Simulation summary

| Formula | Space group | System | Method | Remark | Result |
|---|---|---|---|---|---|
| GeV2O4 | Fd-3m | - | r2SCAN meta-GGA | - | volume 11 Å3/atom |
| Sr5Ru3H16 | Imm2 | - | HSE06 hybrid DFT | - | calculated minimum vertical gap between the valence and conduction bands 2.33 eV; calculated Eg (with SOC) 2.27 eV |
| AlCsTe2 | No. 122 | beryllium substitutional on aluminum | the study of a defect (r2SCAN, against HSE06's band edges, with one trapped carrier's self-interaction removed) | - | ΔEf of the defect at midgap under optimal growth conditions for its formation 0.19 eV |
| Rh5Cu3Ga11 | R3m | (0001) surface | r2SCAN meta-GGA | - | specific surface energy 1.2 J/m2 |
| GeN7Sc7 | No. 123 | - | r2SCAN meta-GGA | - | mass per unit volume 4.44 g/cm3; E_coh 6.29 eV atom⁻¹; total DOS at the Fermi energy 0.076 per eV per atom |
| KBiO3 (potassium bismuthate) | No. 167 | - | r2SCAN meta-GGA | - | mass per unit volume 5.75 g/cm3; E_hull (compound itself excluded from the hull) -54 meV atom⁻¹; E_coh 3.62 eV atom⁻¹ |
| BaO16Ta6 | No. 38 | - | HSE06 hybrid DFT | - | calculated minimum vertical gap between the valence and conduction bands 4.49 eV; calculated Eg (with SOC) 3.75 eV; mass per unit volume 8.17 g/cm3; E_hull (compound itself excluded from the hull) 7 meV atom⁻¹ |
| Sc4Se3SCl4 | P3m1 | - | r2SCAN+D4 | - | formation energy from the elements -2.2 eV atom⁻¹ |
| YCl2 | P63/mmc | - | r2SCAN+D4 | - | mass per unit volume 3.41 g/cm3; E_hull (compound itself excluded from the hull) 30 meV atom⁻¹ |
| BaO4Zn3 | No. 11 | - | r2SCAN+rVV10 | - | modulus of elasticity in shear 23 GPa; Young's modulus 64 GPa |
| As2Mo2S2Sc | No. 194 | without spin polarization | r2SCAN meta-GGA | - | mass per unit volume 5.86 g/cm3; E_coh 4.65 eV atom⁻¹; total DOS at the Fermi energy 0.372 per eV per atom |
| ThB2C2 | P4/mbm | - | r2SCAN meta-GGA | - | mass per unit volume 8.28 g/cm3; E_hull (compound itself excluded from the hull) 21 meV atom⁻¹; E_coh 7.16 eV atom⁻¹; total DOS at the Fermi energy 0.21 per eV per atom |
| B3Hf2NaSn | No. 164 | - | r2SCAN meta-GGA | - | weighted surface energy of the Wulff shape 0.70 J/m2; dominant facet family's share of the equilibrium crystal shape (ECS) area 74 %; equilibrium morphology flatness 5.1; elongation of the Wulff polyhedron 1; equilibrium crystal shape (ECS) sphericity Ψ 0.60; formation energy E_f of 5 nm NPs -0.601 eV atom⁻¹ |
| Ni2O6Rh | No. 136 | - | r2SCAN meta-GGA | - | volume 9 Å3/atom |
| CoNi2S2Sn2 | No. 12 | - | r2SCAN meta-GGA | - | largest local moment 1.18 μ_B; magnetisation μ0M 0.16 T; absolute value of the spin polarization at EF 17 %; E(lowest non-FM order) − E(FM) 23 meV per magnetic atom |
| Ag2AuSc2GaO6 | P-3m1 | - | r2SCAN meta-GGA | - | volume 13 Å3/atom |
| CoMn2O24P6Ti3 | No. 146 | neutral oxygen vacancy, at the O-rich extreme | r2SCAN+U | - | E_f 4.2 eV |
| B4Re3 | No. 194 | Cu at infinite dilution | DFT (PBEsol) | - | enthalpy of solution of Cu 2.39 eV; enthalpy of dissolution per Cu atom at saturation 2.39 eV; misfit volume of Cu -1.7 Å3; heat of solution at saturation minus that from the element 0.00 eV |
| Ac11RaSb4Te8 | No. 123 | - | r2SCAN+rVV10 | - | volume 38 Å3/atom |
| U2Co3Be | P63/mmc | (10-10) surface, no spin | DFT (PBEsol) | - | specific surface energy 2.8 J/m2 |
| TmAgSe2 | P-421m | - | HSE06 hybrid DFT | without spin-orbit coupling | HSE06 hole complexity factor 1.0; smallest eigenvalue of the HSE06 hole effective mass tensor 0.50 m0; maximum effective mass of holes over all directions with the HSE06 hybrid functional 0.53 m0; min[E_VB1(k) − E_VB2(k)] for the top two valence bands near the VBM (HSE06) 0.44 eV; assured Nv*K* for holes (HSE06) 1.0; assured hole density-of-states effective mass (HSE06) 0.50 m0 |
| BGaW | No. 63 | - | r2SCAN, harmonic | - | minimum optical phonon frequency at q = 0 (r2SCAN, imaginary given as negative) 132 cm⁻¹; highest optical phonon frequency at the Gamma point calculated with r2SCAN without LO/TO splitting 756 cm⁻¹; lowest cell-doubling phonon frequency (r2SCAN, negative if imaginary) 80 cm⁻¹; largest imaginary phonon frequency (r2SCAN, given as negative, 0 if none) 0 cm⁻¹; ω_max (r2SCAN) 765 cm⁻¹; mean phonon wavenumber at the r²SCAN level 302 cm⁻¹ |
| LaLiNi | No. 62 | - | r2SCAN meta-GGA | - | volume 20 Å3/atom |
| Ni2Pd4Pt3(001) surface | No. 107 | - | r2SCAN meta-GGA | - | specific surface energy 1.7 J/m2 |
| Co5Mn2Si12 | No. 139 | neutral manganese vacancy, at the Mn-rich extreme | r2SCAN meta-GGA | - | E_f 0.4 eV |
| Mn3N4Ti | No. 123 | - | r2SCAN, at 300 K with vibrations | - | mean atomic volume at T = 300 K (r²SCAN, lattice vibrations included) 9.49 Å3/atom |
| C8CuGe4Nb16Se8 | No. 160 | - | r2SCAN meta-GGA | - | formation energy from the elements -0.7 eV atom⁻¹ |
| CuCrMo2O8 | P-1 | (001) surface, on: cation | r2SCAN+U | - | H2O adsorption energy (ΔE_ads) at a cationic metal or metalloid center -1.06 eV; NH3 adsorption energy (ΔE_ads) at a cationic metal or metalloid center -1.54 eV; relative energy of adsorption ΔEad(H2O) − ΔEad(NH3) at a surface metal or metalloid ion 0.48 eV |
| H2O4SiZn | No. 7 | - | r2SCAN+D4 | - | net magnetization 0.0 μB/atom |
| CaH3Li | No. 194 | - | r2SCAN+rVV10 | - | modulus of elasticity in shear 29 GPa; Young's modulus 70 GPa |
| Co4GeSi7 | No. 215 | - | r2SCAN meta-GGA | - | formation energy from the elements -0.3 eV atom⁻¹ |
| La2AcWO6Cl3 | P21/m | (10-1) surface | r2SCAN+rVV10 | - | specific surface energy 0.7 J/m2 |